Calculated properties

Ga2Al5P7 in R3m / PBEsol / orientationally averaged effective hole mass (harmonic average): 0.319 m_0
SnMgO3 in R32, rhombohedral / PBEsol / lowest q = 0 optical phonon frequency ν_opt (minus sign if imaginary): 193.9 1/cm / relative permittivity εr (electronic contribution, averaged over directions): 3.982 / directionally averaged long-wavelength refractive index: 1.996 / refractive index difference ne − no: 0.014
AlCu3Mn4 in Immm, orthorhombic, at p = 12 GPa / mBEEF / average DOS within approximately ±0.2 eV of the Fermi level: 0.656 states/eV per atom
hexagonal Gd2O3, biaxially strained by +1.5% in the (10-10) plane, cell otherwise fixed / optB86b-vdW+U+SOC / magnetization M: 2.78 μB per atom